Calculated properties

| Crystal | System | Functional | Remark | avg. Bader charge (bonded Cl neighbors, pre-kick) [e] | avg. Bader charge (bonded O neighbors, pre-kick) [e] | avg. Bader charge (bonded Zn neighbors, pre-kick) [e] |
|---|---|---|---|---|---|---|
| initially bare amorphous InGaZnO4, with O replaced by 2 Cl at 0.9 per nm² | recoil ejection of ZnCl from the surface, collective outward-normal kick to ZnCl including bridging ligands, 2 Zn-O, 1 Zn-Cl and 1 Cl-Zn surface bonds, Zn 1.37 Å below the highest atom, 1.16 nm² cell, 0 K | DFT-r2SCAN | a learned potential made the glass | -0.61 | -1.27 | 1.26 |